DFT results

Crystal & Symmetry & Method & Calculated smallest direct gap [eV] \\
\hline
KAlTe2 & P4_2/m & DD-r2SCANH & 4.167 \\
ordered NaZn0.5Cd0.5As & P-4m2 & M06-SX & 0.805 \\